Simulation summary

- InSb3Te6 (space group R3m): PBE+D3 (remark: doubtful: it includes the strain energy of another functional's geometry) formation energy -0.17 eV per atom
- NbSbCl (space group R3m): SevenNet-l3i5 (machine-learned potential) (remark: doubtful: it includes the strain energy of another functional's geometry) formation energy -0.59 eV per atom
- GaBP2 (space group P3m1): WC formation energy -0.12 eV per atom
- BaSnF4 (barium tin tetrafluoride) (space group R-3m): DFT-PBEsol formation energy -3.01 eV per atom
- Mo4Se3Te5 (space group P3m1): DFT (LDA) (remark: doubtful: it includes the strain energy of another functional's geometry) formation energy -0.43 eV per atom
- CrWO6 (space group P4/mmm): SCAN (remark: doubtful: it includes the strain energy of another functional's geometry) formation energy -1.69 eV per atom
- W4Co4Si7 (space group I4/mmm): DFT-PBE formation energy -0.36 eV per atom
- Ga2In2SbAs3 (space group R3m): DFT-PBEsol formation energy -0.16 eV per atom
- AlCuTi2 (space group Pmmm): DFT-PBE formation energy -0.23 eV per atom
- Bi2Mg2Ca (space group P-3m1): r²SCAN+D3(BJ) formation energy -0.68 eV per atom
- TiTa2NbO8 (space group C2/m): DFT (r2SCAN) (remark: doubtful: it includes the strain energy of another functional's geometry) formation energy -2.97 eV per atom
- Mo3WS6Se2 (space group Pmm2): PBE+rVV10L (remark: doubtful: it includes the strain energy of another functional's geometry) formation energy -0.87 eV per atom
- PbVCSn (space group P3m1): rev-vdW-DF2 formation energy 0.35 eV per atom
- TiSnPb2O6 (space group Amm2): PW91 (remark: doubtful: it includes the strain energy of another functional's geometry) formation energy -1.86 eV per atom
- Li2MnNb3O8 (space group R3m): DFT-PBEsol formation energy -2.36 eV per atom
- Co3PtGe4 (space group Pm): PET-OMat-S (machine-learned potential) formation energy -0.28 eV per atom
- MoRu6Si6 (space group P6/mmm): DFT (r2SCAN) formation energy -0.24 eV per atom
- Cu3InO2 (space group R-3m): WC formation energy -0.40 eV per atom
- GeTe2O6 (space group P2_1/c): PBE+D3(BJ) (remark: doubtful: it includes the strain energy of another functional's geometry) formation energy -1.28 eV per atom
- ScBN2 (space group C2/m): DFT (LDA) formation energy -1.51 eV per atom
- pyrite-type platinum dibismuthide (space group Pa-3): PET-MAD-S 1.6 (machine-learned potential) formation energy -0.27 eV per atom
- SnGe4SSe4 (space group C2/m): rev-vdW-DF2 formation energy -0.35 eV per atom
- VTiGe2 (space group Pmm2): DFT (r2SCAN) formation energy -0.28 eV per atom
- CaF2 (space group P4/mmm): DFT-PBE formation energy -3.66 eV per atom [experiment: CaF2 (fluorite, Fm-3m): formation enthalpy -1219.6 kJ/mol, or -4.2134 eV/atom (298 K)]
- Sc4In3N7 (space group R-3m), R-3m order with 14% unlike pairs: vdW-DF formation energy -1.16 eV per atom
- Cd8Se3Te5 (space group Pm), Pm configuration, 54% heteroatomic pairs: MACE-MPA-0 (machine-learned potential) formation energy -0.53 eV per atom
- Sn3GeSe8 (space group P2/m): DFT (LDA) formation energy -0.26 eV per atom
- Fe2Co3Ni3 (space group Pmmm): SevenNet-0 (machine-learned potential) formation energy -0.02 eV per atom
- cubic perovskite lead hafnium oxide, Pmmm prior to relaxation: DFT-PBE formation energy -2.47 eV per atom
- SnWS4 (space group P3m1): rVV10 formation energy -0.46 eV per atom
- HfWZr2Si4 (space group Pm): PET-OMat-S (machine-learned potential) formation energy -0.64 eV per atom
- Zn3MgSe4 (space group R3m): SevenNet-0 (machine-learned potential) formation energy -0.85 eV per atom